According to HSE, the gold–iron complex (Au(Si)–Fe(i)) in Si (charge 0, spin 3/2, about Cs symmetry, nucleus: Si with 4 Si at 2.34 to 2.41 Å and 1 Fe at 2.40 Å, 2.4 Å from the atom with the most spin, mean of 2 alike) (remark: the isotropic part lacks core polarization) has a smallest-magnitude principal value of the ²⁹Si hyperfine tensor of 0.41 MHz, a ²⁹Si hyperfine parameter A_2 (principal values ordered by magnitude) of 2.33 MHz and a ²⁹Si HF tensor principal value A_ii (largest in magnitude) of 6.64 MHz.
At the DD-PBE0 on HSE06 geometries level, the nitrogen–nitrogen complex (N(O)–N(O)) in zircon-type HfSiO4 (charge +1, spin 1/2, about C1 symmetry, nucleus: O with 1 Si at 1.61 Å and 2 Hf at 2.13 to 2.30 Å, 2.83 Å from the atom with the most spin) (remark: a lower, rearranged state exists) shows an isotropic ¹⁷O HFCC of -3.25 MHz, an electron–nuclear dipolar coupling constant T for ¹⁷O (A∥ = A_iso + 2T) of -2.66 MHz and a spin-up minus spin-down electron count in the atom's Voronoi cell of 0.014 electrons.
At the r²SCAN level, substitutional gold on the zirconium site in m-ZrO2 (net spin 1 μB at charge -2 and 0 μB at charge -3, in a metastable form at charge -2) (remark: it has rearranged away from the named sites) shows a configuration-coordinate difference ΔQ between the q = -2 and q = -3 equilibrium geometries of 16.59 amu^½ Å and a ΔR_max between charge states -2 and -3 of 1.10 Å.
According to binary-encounter-Bethe (BEB) theory on G0W0 levels//ωB97X-D3(BJ), gaseous IO (name: iodine monoxide) (remark: not checked against measurements) has an incident electron energy at maximum ionization cross section of 70 eV.
According to PBEsol on r²SCAN geometries, H on O's site (2.0 Å into the amorphous SiO2 from the electrode's outer plane; nearest its centre are H at 0.0 Å, Si at 1.5 Å and Ti at 2.1 Å) in a stack of TiN(001)/amorphous SiO2/TiN(001) with an excess of 1.7 O atoms nm⁻² (remark: atoms' shifts narrowly missed their lab check; one small model of the interface) has a change in initial-state Si 2p binding energy caused by the defect at one atom 1.5 Å from its centre of -0.30 eV, a change in initial-state Ti 2p binding energy caused by the defect at one atom 2.1 Å from its centre of 0.04 eV, a change in initial-state O 1s binding energy caused by the defect at one atom 2.4 Å from its centre of 0.06 eV, a defect-induced O 1s core-level binding energy shift (initial-state approximation, single atom at 2.5 Å from the defect centre, lower-valued of 2 groups there) of -0.26 eV, an initial-state O 1s core-level shift (CLS) in binding energy due to the defect for a single atom at 2.5 Å from its centre (higher in value of 2 inequivalent sites there) of 0.03 eV and a change in initial-state O 1s binding energy caused by the defect at one atom 2.6 Å from its centre of -0.14 eV.
According to HSE, H interstitial near the interface between HfO2 and In-terminated InAs(001) (6.2 Å into the InAs from interface 1, the upper cation-terminated (001) face of InAs against HfO2, bonded to 1 As at charge +1, bonded to 1 In at charge -1) (remark: one site in one model) has a total spin magnetic moment (q = +1) of 0.00 μB, a nearest-neighbor distance of the H atom, to As, charge state +1 of 1.536 Å and a net atomic charge on the H atom from IAO population analysis, charge state +1 of -0.04 e.
At the PBE0-D3(BJ)/SMD//B3LYP-D4 with no outer waters level, the aqueous conversion of [Ce(C7H5O2)(H2O)7]²⁺ (capped square antiprismatic, doublet, ligand bound by 2 carboxyl O) to [Ce(C7H5O2)(H2O)8]²⁺ (tricapped trigonal prismatic, doublet, ligand bound by 1 carboxyl O) (balanced by liquid water; ligand, in any protonation state: benzoate) (remark: not checked against measurements) shows a standard Gibbs energy difference (products − reactants) at 25 °C of 4.2 kJ mol⁻¹.
At the RPBE on r²SCAN geometries level, Ti on W's site in amorphous W50Si20N30 (mean over sites) (remark: not checked against measurements; a learned potential made the glass; some hops don't start from their lowest state; sites were chosen for an easy hop of the host's atom) shows a dopant–vacancy pair binding energy, adjacent W vacancy, positive if attractive of 0.23 eV and an excess activation energy of vacancy-mediated hopping over W's own (hop barrier difference less vacancy binding) of -0.68 eV.
At the HSE06 on r²SCAN geometries level, an O atom (bonded to 1 In, 2 Ga and 1 Zn; to 1 In and 2 Ga without the defect; 2.52 Å from the defect) at an O vacancy holding two H (charge 0; as two H on metals; the missing O was bonded to 3 Ga and 1 Zn; nearest metals Ga at 1.7 Å, Ga at 2.0 Å, Ga at 2.4 Å, Zn at 2.7 Å and Ga at 3.5 Å) in amorphous In-Ga-Zn oxide (In:Ga:Zn = 1:4:1) (remark: such values missed their lab check; a learned potential made the glass) shows an electric quadrupole coupling constant C_Q of the O-17 nucleus of 4.77 MHz.
At the HSE level, the silicon–oxygen complex (Si(C)–O(i)) in 4H-SiC (4H polytype, charge -1, spin 1/2, on the hexagonal site of C, about Cs symmetry, nucleus: Si with 3 C at 1.86 to 1.89 Å and 1 Si at 2.22 Å, 2.22 Å from the atom with the most spin) (remark: this charge is never the stable one; the isotropic part lacks core polarization) shows a smallest-magnitude principal value of the ²⁹Si hyperfine tensor of -151 MHz, a ²⁹Si hyperfine parameter A_2 (principal values ordered by magnitude) of -153 MHz and a ²⁹Si HF tensor principal value A_ii (largest in magnitude) of -238 MHz.
At the r²SCAN level, substitutional Re on the Ni site in amorphous Ni60Nb40 (mean over sites) (remark: not checked against measurements; a learned potential made the glass; only 2 sites gave a value) shows a formation energy of the substitutional atom, bulk Re and Ni references of 0.71 eV.
At the RPBE + harmonic transition-state theory on rescaled r²SCAN geometries and vibrations level, oxygen interstitial migration in NiSi (space group Pnma, no. 62) (in the fastest direction, along [010]) (remark: not checked against measurements) shows a log10 diffusivity (m²/s, T = 100 °C) of -12.4, a log10 diffusivity (m²/s, T = 400 °C) of -9.8, a log10 diffusivity (m²/s, T = 800 °C) of -8.8, an Arrhenius activation energy E_a of diffusion at 400 °C of 0.40 eV and a log₁₀[D₀/(m² s⁻¹)] at 400 °C of -6.8.